Simulation summary

At the optB88-vdW level, tetragonal Pt₂YZn [No. 123] shows a density of states within about 0.4 eV of the Fermi level of 0.248 states/eV per atom.
At the HSE level, neutral antisite Al on the Mg sublattice (AlMg) (10-fold site) in tetragonal Al₄BaMg₈ [No. 139] (supercell of 52 atoms) shows a density of states within about 0.4 eV of the Fermi level of 0.339 states/eV per atom.
At the optB88-vdW level, Mn substituting for Cu (site 1 of 3) in AuCu6Sn5 [P-6m2] (1 in 18) shows a density of states within about 0.4 eV of the Fermi level of 0.389 states/eV per atom, a spin polarisation near the Fermi level of -7.27 %, a net spin moment of the cell of 3.179 μB and a largest spin moment on one atom of 3.203 μB.
At the HSE level, orthorhombic Al₂GaNiRh₂Ti₃ [No. 38] shows a density of states within about 0.4 eV of the Fermi level of 0.213 states/eV per atom.
At the HSEsol level, Pt-site Zn (ZnPt) in cubic PtRh₇ [No. 225] (1 in every 4 substituted) shows a density of states within about 0.4 eV of the Fermi level of 0.885 states/eV per atom.
According to GGA-PBEsol, rhombohedral B₆Ce₅Fe₂ [No. 166] has a density of states within about 0.4 eV of the Fermi level of 1.093 states/eV per atom.
At the AM05 level, Mg-site Ag (AgMg) (site 5 of 7) in orthorhombic AlMg₁₄Zr [No. 38] (1 in every 28 substituted) shows a density of states within about 0.4 eV of the Fermi level of 0.449 states/eV per atom.
According to GGA-PBEsol, Nb14RuPt [Cmmm] has a density of states within about 0.4 eV of the Fermi level of 0.930 states/eV per atom.